crystal; space group; system; functional; remark; isotropic ¹⁸³W hyperfine coupling a [MHz]
ordered Hf0.5Zr0.5O2; Pc; O_i-W_Hf pair, polar orthorhombic phase, Hf and Zr in alternate (001) planes, charge +1, spin 1/2, about C1 symmetry, nucleus: W with 7 O at 1.91 to 2.10 Å, part of the defect, 1.95 Å from the atom with the most spin; DD-PBE0 on HSE06 geometries; "transition-metal guests' couplings missed their lab check; this charge is never the stable one; the PAW potential made test molecules' isotropic parts too large; the isotropic part lacks core polarization"; -30.0